DFT results

- amorphous HfO2 with 6.7 OH per nm², reaction Hf(NMe2)4 → HfC8H24N4(H)* (in which the surface's O-H bond parts, with what it took from the surface in brackets; Hf(NMe2)4 = tetrakis(dimethylamido)hafnium) at a full inhibitor layer of butanoic acid (bound by nPrCOOH + OH* → C4H7O2* + H2O; 5.0 per nm²), 1.19 nm² cell, gas at 10 Pa: transition-state theory on HSE06-D3(BJ)//r2SCAN+rVV10 (remark: not checked against measurements; a higher saddle may lie on the way; a product has no bond to the surface, and might desorb; a surface atom is drawn up, over an unknown barrier; an unconfirmed saddle; one patch of a glass that a learned potential made; the product can fall back, so it assumes a further step that takes 1 s; with estimated vibrations) log10 of the net rate per site in s⁻¹, ignoring competing reactions (150 °C) -54.2, log10 of the net rate per site in s⁻¹, ignoring competing reactions (250 °C) -47.8, log10 of the net rate per site in s⁻¹, ignoring competing reactions (350 °C) -43.5
- alpha-cristobalite SiO2(101) with 4.9 surface hydroxyls per nm² present as single silanols, reaction O-H* + MoCl5 → O-MoCl4* + HCl at a full inhibitor layer of (dimethylamino)trimethylsilane (bound by SiMe3(NMe2) + H* → SiC3H9* + C2H7N; 2.5 per nm²), less one molecule per cell,, 1.63 nm² cell: r2SCAN+rVV10 (remark: not checked against measurements; an unconfirmed saddle) transition-state energy (relative to the separated reactants) -0.24 eV, activation barrier (from the adsorbed state) 0.54 eV, shift of the transition-state energy by the inhibitor (inhibited less uninhibited surface, each at its best site) 0.75 eV
- bare ruthenium(0001), reaction SiH(NMe2)3 → Si(NMe2)3* + H* (SiH(NMe2)3 = tris(dimethylamino)silane) at a full inhibitor layer of butanethiol (bound by BuSH → C4H9S* + ½ H2; 5.7 per nm²), less one molecule per cell,, 1.57 nm² cell, gas at 10 Pa: transition-state theory on optB88-vdW//r2SCAN+rVV10 (remark: not checked against measurements; a higher saddle may lie on the way; assumes that the H is carried off; with estimated vibrations) log10 of the net rate per site in s⁻¹, ignoring competing reactions (150 °C) -31.5, log10 of the net rate per site in s⁻¹, ignoring competing reactions (250 °C) -26.3, log10 of the net rate per site in s⁻¹, ignoring competing reactions (350 °C) -22.7
- β-Si3N4(0001) with 6.0 OH and 6.0 NH per nm², carrying the product of O-H* + Mo(PhEt)2 → O-Mo(PhEt)(PhEt·H)*, reaction Mo(PhEt)(PhEt·H)* + H2 → Mo(PhEt·H)(H2)* + PhEt (with the co-reactant's H-H bond parted), 1.50 nm² cell: HSE06-D3(BJ)//r2SCAN+rVV10 (remark: not checked against measurements; a lower path may exist; from a constrained structure, not a true saddle; the products lie above the transition state; the reference surface relaxed to a lower form; the slab has a lower form; the surface rearranged as it relaxed) activation barrier (from the adsorbed state) 1.06 eV, transition-state energy (relative to the separated reactants) 0.97 eV
- bare Cu(111), reaction [C6H5S]* + Ru(tmm)(CO)3 → [C6H5S]Ru(tmm)(CO)2* + CO (Ru(tmm)(CO)3 = tricarbonyl(trimethylenemethane)ruthenium) at a full inhibitor layer of benzenethiol (bound by PhSH → C6H5S* + ½ H2; 5.4 per nm²), less one molecule per cell,, 1.48 nm² cell, gas at 10 Pa: transition-state theory on rev-vdW-DF2//r2SCAN+rVV10 (remark: not checked against measurements; a lower path may exist; from a constrained structure, not a true saddle; with estimated vibrations) log10 of the rate constant of the reaction from the adsorbed state in s⁻¹ (250 °C) -32.8
- clean TiN(100) surface, RuO4 adsorbed on a full inhibitor layer of benzaldehyde (bound by benzaldehyde → benzaldehyde*; 2.2 per nm²), 1.78 nm² cell: transition-state theory on rev-vdW-DF2//r2SCAN+rVV10 (remark: not checked against measurements; its electronic state is in doubt; with estimated vibrations) Arrhenius activation energy of molecular desorption (250 °C) 5.39 eV, log10 of the rate constant of molecular desorption in s⁻¹ (150 °C) -46.4, log10 of the rate constant of molecular desorption in s⁻¹ (250 °C) -34.1, log10 of the rate constant of molecular desorption in s⁻¹ (350 °C) -25.8
- bare tungsten(110), dimethylbis(methylcyclopentadienyl)hafnium adsorbed on a full inhibitor layer of bis(dimethylamino)dimethylsilane (bound by SiMe2(NMe2)2 → SiC4H12N* + C2H6N*; 1.3 per nm²), 1.48 nm² cell, gas at 10 Pa: transition-state theory on rev-vdW-DF2//r2SCAN+rVV10 (remark: not checked against measurements; with estimated vibrations) log10 of the equilibrium fractional coverage by the intact molecule, ignoring reactions (250 °C) -9.8
- Si0.5Ge0.5(100)-(2×1), with one H on each dimer atom, reaction GeCl4 → GeCl3* + Cl* (opening one of the surface's Si-Ge bonds), 1.22 nm² cell, gas at 10 Pa: transition-state theory on HSE06-D3(BJ)//r2SCAN+rVV10 (remark: r2SCAN+rVV10 missed its lab check on sticking probabilities; a lower path may exist; an upper limit; one random arrangement of the alloy; other bonds change too; the product can fall back, so it assumes a further step that takes 1 s; the product may have a lower form; with estimated vibrations) log10 of the net rate per site in s⁻¹, ignoring competing reactions (150 °C) -14.4, log10 of the net rate per site in s⁻¹, ignoring competing reactions (250 °C) -14.0, log10 of the net rate per site in s⁻¹, ignoring competing reactions (350 °C) -13.7, log10 of the net rate per site in s⁻¹, ignoring competing reactions (450 °C) -13.6
- model Ru native oxide: disordered RuO2 overlayer on Ru(0001), 3.8 OH per nm², reaction Hf(NMe2)4 → C8H23HfN4* + H* (by C-H scission; Hf(NMe2)4 = tetrakis(dimethylamido)hafnium) at a full inhibitor layer of bis(dimethylamino)dimethylsilane (bound by SiMe2(NMe2)2 + H* → SiC4H12N* + C2H7N; 1.9 per nm²), 1.57 nm² cell: r2SCAN+rVV10 (remark: one patch of a glass that a learned potential made) Bader charge of the reacting Ru atom at the transition state 1.25 e, Bader charge of the reacting O atom at the transition state -0.85 e, Bader charge of the reacting C atom at the transition state 0.38 e, Bader charge of the reacting H atom at the transition state 0.33 e
- AlN(0001), with NH2 on three in four of the top Al atoms and NH3 on the rest, carrying the product of Mo(cht)(CO)3 → Mo(cht)(CO)2* + CO, reaction Mo(cht)(CO)2* + H2 → Mo(cht)(CO)2(H2) (which leaves the surface), 1.00 nm² cell: ωB97M-V//r2SCAN+rVV10 (remark: not checked against measurements; the polar slab has an unscreened field) reaction energy (from the separated reactants to the separated products) 0.52 eV
- Si(110) slab with one H adsorbed on each Si atom of the top layer, reaction Ru(dmbd)(CO)3 → Ru(dmbd)(CO)2* + CO (Ru(dmbd)(CO)3 = tricarbonyl(2,3-dimethylbutadiene)ruthenium), 1.25 nm² cell: rev-vdW-DF2//r2SCAN+rVV10 (remark: not checked against measurements) reaction energy (from the separated reactants to the adsorbed products) 0.77 eV, reaction energy (from the separated reactants to the separated products) 0.91 eV, desorption energy of the gaseous product 0.14 eV
- amorphous MoO3 with 4.1 OH/nm² (model of the native oxide on Mo), reaction O-[C4H12NSi]* + HfCl4 → O-HfCl3* + [C4H12NSi]Cl at a full inhibitor layer of bis(dimethylamino)dimethylsilane (bound by SiMe2(NMe2)2 + H* → SiC4H12N* + C2H7N; 2.0 per nm²), 1.46 nm² cell: r2SCAN+rVV10 (remark: an unconfirmed saddle; one patch of a glass that a learned potential made) Bader charge of the reacting O atom at the transition state -1.03 e, Bader charge of the reacting Si atom at the transition state 2.88 e, Bader charge of the reacting Hf atom at the transition state 2.53 e, Bader charge of the reacting Cl atom at the transition state -0.67 e